DFT results

PET-OMat-S (machine-learned potential) gives o-HfO<sub>2</sub> (Pca2<sub>1</sub>) (at a pressure of 9 GPa) an enthalpy relative to the fluorite structure of -41.18 meV/atom.